DFT results

compound & space group & method & ΔE_f [eV/atom] & experimental value \\
\hline
LiInS2 & Pna21 & GGA-PBE & -0.96 & - \\
triclinic Fe2N & P-1 & r²SCAN & -0.02 & Fe2N (phase not stated): formation enthalpy -3.8 kJ/mol, or -0.0131 eV/atom (298 K) \\
hexagonal Ni6MgSi6 & P6/mmm & r²SCAN & -0.40 & - \\
monoclinic FeCoNa3O5 & C2 & r²SCAN & -1.48 & - \\
KBiO2 & Pm & rev-vdW-DF2 & -1.42 & - \\
rhombohedral Ni2AgRbF6 & R32 & r²SCAN+U & -2.24 & - \\
tetragonal Pt3Ba2O4Cl2 & I4/mmm & GGA-PBE & -1.16 & - \\
tetragonal Ni12Hf5 & I-4m2 & r²SCAN & -0.36 & - \\
calcite-type GaBO3 & R-3c & r²SCAN & -2.33 & - \\
hexagonal LuRbTe2 & P63/mmc & r²SCAN & -1.55 & - \\
orthorhombic V2O3 & Pbcn & r²SCAN+U & -2.47 & V2O3 (R-3c): formation enthalpy -1219.4 kJ/mol (298 K) \\
RbK3Pd2C4 & Pm & r²SCAN+rVV10 & -0.02 & - \\
monoclinic GaZn2Ge2As5 & C2 & r²SCAN & -0.26 & - \\
trigonal Be2Co3P & P-3m1 & r²SCAN & -0.39 & - \\
cubic RhScNaAs & F-43m & r²SCAN+rVV10 & -0.63 & - \\
Mn5Pd13Ge2 & Amm2 & GGA-PBE & -0.34 & - \\
orthorhombic VO2 & Pnma & r²SCAN & -2.55 & V2O4 (monoclinic distorted rutile, P21/c): formation enthalpy -341.2 kcal/mol, or -2.466 eV/atom (298.15 K) \\
tetragonal InRbS2 & I4/mcm & r²SCAN & -1.14 & - \\
monoclinic Co2AsO6 & C2/m & r²SCAN+U & -1.14 & - \\
hexagonal NiEuAs & P63/mmc & r²SCAN & -0.98 & - \\
tetragonal Be3Ni2VSi & P4/nmm & r²SCAN+rVV10 & -0.35 & - \\
orthorhombic Sn2Hf2Se5S & Pmn21 & HSE06+D3 & -1.13 & - \\
orthorhombic Co2OCl2 & Fddd & r²SCAN & -0.96 & - \\
trigonal Sn3Mg4Li4 & P-3m1 & r²SCAN & -0.33 & - \\